{"compound": "BCl₃ (100 °C)", "method": "B3LYP-D3(BJ) saddle energies with OrbMol vibrations in transition-state theory and a hole-coating simulation", "base-10 logarithm of the exposure in Pa·s needed to coat the hole": 1.59}